First-principles data

Within r²SCAN+rVV10, amorphous Ge31S36Se33 (remark: a learned potential made the glass) is found to have an average Born dynamical charge of germanium of 2.43 e, an average Born dynamical charge of sulfur of -1.32 e and an average Born dynamical charge of selenium of -0.87 e. amorphous Al52Hf32Si16 oxynitride with 10% N was studied in r2SCAN (remark: a learned potential made the glass), where its zero-frequency dielectric constant equals 11.651. amorphous Ti62Hf30Ta8 oxide was studied in r²SCAN+rVV10 (remark: a learned potential made the glass), where its high-frequency relative permittivity (ε$_∞$) equals 5.03 and its zero-frequency dielectric constant equals 26.4. amorphous Si68Al18P14 oxide was studied in r²SCAN+rVV10 (remark: a learned potential made the glass), where its harmonic lattice specific heat C$_V$ at 100 K equals 0.264 kJ/(kg K), its harmonic lattice specific heat C$_V$ at 150 K equals 0.415 kJ/(kg K), its harmonic lattice specific heat C$_V$ at 200 K equals 0.542 kJ/(kg K), its harmonic lattice specific heat C$_V$ at 250 K equals 0.649 kJ/(kg K), its harmonic lattice specific heat C$_V$ at 300 K equals 0.739 kJ/(kg K) and its harmonic lattice specific heat C$_V$ at 400 K equals 0.877 kJ/(kg K). non-crystalline Ge-Se-Si (33 at.% Se and 27 at.% Si, balance Ge) was studied in r²SCAN+rVV10 (remark: a learned potential made the glass), where its high-frequency relative permittivity (ε$_∞$) equals 11.7 and its zero-frequency dielectric constant equals 16.3. Within HSE06, Br substituting for O ($\mathrm{Br_{O}}$) in non-crystalline Si$_2$N$_2$O (remark: this method missed its lab check in oxides; a learned potential made the glass; only 2 of 6 sites gave a value) is found to have a standard deviation over sites of the vertical charge transition level above the VBM, charge +1 to 0 of 0.18 eV and a standard deviation over sites of the vertical charge transition level above the VBM, charge -1 to 0 of 0.36 eV. non-crystalline silicon yttrium aluminum oxide (Si$_{0.55}$Y$_{0.25}$Al$_{0.2}$O$_{1.775}$) was studied in r²SCAN+rVV10 (remark: a learned potential made the glass), where its ρ equals 3.263 g/cm^3, its Young's modulus equals 87.163 GPa, its average cation coordination number equals 4.701, its avg. bond length equals 1.900 angstrom and its energy of formation equals -3.230 eV atom⁻¹. non-crystalline hafnium zirconium yttrium oxide (Hf$_{0.5}$Zr$_{0.29}$Y$_{0.21}$O$_{1.895}$) was studied in r²SCAN+rVV10 (remark: a learned potential made the glass), where its average Born dynamical charge of hafnium equals 4.96 e, its average Born dynamical charge of oxygen equals -2.51 e, its average Born dynamical charge of yttrium equals 3.93 e and its average Born dynamical charge of zirconium equals 5.04 e. non-crystalline titanium silicon tantalum oxide (Ti$_{0.51}$Si$_{0.35}$Ta$_{0.14}$O$_{2.07}$) was studied in r²SCAN+rVV10 (remark: a learned potential made the glass; this method failed its lab check; its conductivities tend to be low), where its Allen-Feldman thermal conductivity at 100 K equals 0.399 W m-1 K-1, its Allen-Feldman thermal conductivity at 150 K equals 0.551 W m-1 K-1, its Allen-Feldman thermal conductivity at 200 K equals 0.660 W m-1 K-1, its Allen-Feldman thermal conductivity at 250 K equals 0.741 W m-1 K-1, its Allen-Feldman thermal conductivity at 400 K equals 0.885 W m-1 K-1 and its Allen-Feldman thermal conductivity at 500 K equals 0.936 W m-1 K-1. Within r²SCAN+rVV10, non-crystalline niobium titanium oxide (Nb$_{0.61}$Ti$_{0.39}$O$_{2.305}$) (remark: a learned potential made the glass) is found to have a harmonic lattice specific heat C$_V$ at 100 K of 0.212 kJ/(kg K), a harmonic lattice specific heat C$_V$ at 150 K of 0.328 kJ/(kg K), a harmonic lattice specific heat C$_V$ at 200 K of 0.419 kJ/(kg K), a harmonic lattice specific heat C$_V$ at 250 K of 0.488 kJ/(kg K), a harmonic lattice specific heat C$_V$ at 300 K of 0.539 kJ/(kg K) and a harmonic lattice specific heat C$_V$ at 400 K of 0.606 kJ/(kg K). Within HSE06, interstitial Cl in amorphous Si3N4 (mean over sites) (remark: this method missed its lab check in oxides; a learned potential made the glass) is found to have a vertical charge transition level above the VBM, charge 0 to -1 of 2.45 eV and a vertical trap depth below the conduction band edge for q = 0 → -1 of 1.76 eV. Within r²SCAN+rVV10, amorphous Ge25Si8S34Se33 (remark: a learned potential made the glass; this method failed its lab check; its conductivities tend to be low) is found to have an Allen-Feldman thermal conductivity at 600 K of 0.176 W m-1 K-1.